Simulation summary

clean (100) surface of TiN, Br atom (in Br3Si; bonded to Si, and to Ti of the surface; one of 2 alike) of reacted SiBr4 (split into Br3Si (on Ti) and Br (on Ti)), adsorbed at an areal density of 0.86/nm² | RPBE ΔSCF on r2SCAN+rVV10 geometries (remark: not checked against measurements; other products may be lower) | Br 3d5/2 binding energy shift relative to Br bonded to Si in gas-phase SiBr4 (work function of the adsorbate-free surface added) -3.95 eV
F-43m InSb containing 4.5×10²⁰ cm⁻³ of Si_In defects (3.12% of In sites), periodically arranged neutral impurities, cell dimensions from r2SCAN+rVV10 for the undoped crystal, no spin-orbit interaction | TASK on r2SCAN geometries (remark: not checked against measurements) | height of the Fermi level above the conduction band bottom for rigid-band doping of the pure crystal to the same free-electron density 0.994 eV | Fermi-level density of states N(EF) for the same number of electrons in rigid host bands 2.8e+21 per eV per cm³
monoclinic zirconium(IV) oxide [P21/c, no. 14], Ag on the Zr site (Ag_{Zr}), total spin moment of 0 μB in the +1 charge state and 1 μB in the 0 charge state | DFT (r2SCAN) (remark: the same atoms are lower as another defect; the spin is unsure; one charge is never the lowest (negative U); this method missed its lab check) | (0/+) CTL above the VBM 0.71 eV | (0/+) CTL below the CBM 3.44 eV
6-layer WS2 in AbA BcB CaC BcB AbA BcB stacking, sites labeled bottom to top, uppercase for anions and lowercase for cations | rev-vdW-DF2 (remark: not checked against measurements; this method probably binds layers somewhat too strongly) | binding energy per pair of adjacent layers 22.58 meV Å⁻²
one Pt atom adsorbed on the Cu(110) slab with an applied equibiaxial tensile strain of 3% | transition-state theory on RPBE with r2SCAN+rVV10's prefactor (remark: not checked against measurements; the adatom is metastable, as it's lower once it enters or rearranges the surface) | jump rate per path along the easiest diffusion direction at 25 °C 110000 s⁻¹ | jump rate per path along the easiest diffusion direction at 100 °C 3.1e+06 s⁻¹ | jump rate per path along the easiest diffusion direction at 250 °C 1.4e+08 s⁻¹ | jump rate per path along the easiest diffusion direction at 400 °C 1.1e+09 s⁻¹
a-Ga-Zn-O (cation ratio Ga:Zn = 1:1), H atom (of a hydroxyl; nearest O at 0.967 and 2.52 Å; its O has Ga at 1.87 Å (which has 4 O), Zn at 2.04 Å (4 O)) at an O vacancy holding two H (charge +2; as one H on metal and a hydroxyl; the missing O was bonded to 2 Ga and 1 Zn; nearest metals Zn at 1.7 Å, Ga at 1.8 Å, Ga at 3.0 Å, Ga at 3.1 Å and Ga at 3.6 Å) | LAK on r2SCAN geometries (remark: such values missed their lab check, which had only other elements; a learned potential made the glass; includes a lasting rearrangement of the glass) | ²H QCC (C_Q) 0.301 MHz | η (EFG) 0.06
Ca-substituted polar orthorhombic HfO2 with Ca on 6.25% of cation sites and 3.12% of the O sites vacant to compensate it, (111) film, +2% biaxial strain, Hf30Ca2O62 SQS cell, homogeneous polarization switching with polar and spacer layers interchanged | DFT (LDA) (remark: not checked against measurements) | switching barrier Eb 43.4 meV per formula unit | total energy change on polarization reversal with the dopant configuration frozen 34.0 meV per formula unit | spontaneous polarization Ps (half the switched charge along c) 40.8 μC/cm2
the reaction SiH3CH3* → CH3* + SiH3* on Co/Si-terminated CoSi(100) precovered with 20.5 Co per nm², 1.17 nm² cell | harmonic transition-state theory on r2SCAN+rVV10//rev-vdW-DF2 (remark: the same calculation in rev-vdW-DF2 missed its lab check on clean surfaces' barriers; the energy of spin polarization is rev-vdW-DF2's; an adsorbed state may be short-lived; the path may rise further; only an estimate, as no saddle converged; the slab's lower magnetic state isn't used; further bonds break past the saddle) | log10 kb (s⁻¹ per site, unit coverages) at 300 °C 4.6